Computed values

With VASP (PBEsol with hybrid band edges), we obtain for Al-doped 4H-SiC (10^19.9 cm⁻³) grown at 2000 °C with an anion share of 1 a log₁₀(p/cm⁻³) of 17.48, an acceptor level measured from the valence-band edge of 0.354 eV and a dopant supersaturation of -0.153 eV.